{"compound": "tetragonal niobium gallium antimonide (Nb5GaSb2)", "space_group": "#140", "system": "(101) slab, outermost layer Nb, subsurface Sb", "method": "r2SCAN", "direction-averaged surface stress (tensile positive) [N/m]": 1.8}
{"compound": "monoclinic yttrium aluminum oxide (Y4Al2O9)", "space_group": "#14", "system": "(011) slab, outermost layer a half layer of O, subsurface a half layer of O and Al, from the bulk band edges", "method": "HSE06", "ionisation energy [eV]": 7.27}